Computed values

Compound; Method; Remark; Result
Ti_Mo–H_ad complex in free-standing monolayer 2H-MoS2; HSE06; a charge is only barely stable; "most stable charge with Fermi level in mid gap -1 e; highest stable charge 1 e; lowest stable charge -1 e"
free-standing hexagonal BN monolayer with one N atom replaced by OH; r²SCAN+rVV10; -; most stable charge with Fermi level in mid gap 0.00 e
Ru_Se in free-standing monolayer 2H-WSe2; HSE06; -; "most stable charge with Fermi level in mid gap 0.00 e; highest stable charge 1 e; lowest stable charge -1 e"
Ti_Mo in free-standing monolayer 2H-MoSe2; r²SCAN+rVV10; -; most stable charge with Fermi level in mid gap -1 e
Nb_W defect in freestanding single-layer 2H-WS2 at +2% biaxial strain; r²SCAN+rVV10; -; most stable charge with Fermi level in mid gap -1 e
O_Te in free-standing monolayer 2H-MoTe2; HSE06; -; "most stable charge with Fermi level in mid gap 0.00 e; highest stable charge 0.00 e; lowest stable charge -1 e"
adsorbed Zr atom (Zr_ad) on free-standing monolayer 1T-ZrSe2; HSE06; a further charge may be stable; "most stable charge with Fermi level in mid gap 1 e; highest stable charge 2 e; lowest stable charge -1 e"
Br_Se point defect in suspended monolayer GaSe; dielectric-dependent range-separated hybrid r²SCAN; -; "most stable charge with Fermi level in mid gap 1 e; highest stable charge 1 e; lowest stable charge -1 e"